DFT results

According to GGA-PBEsol, O atoms randomly occupying interstitial sites in VSi₂ (P6₂22) (5.8 per 100 host sites, ferromagnetic initial configuration) (remark: the interstitials may not be on their most stable site; not fully relaxed) has a mean absolute value of the on-site magnetic moments mi of 0.00 μB and a maximum magnitude of the on-site magnetic moment of 0.41 μB.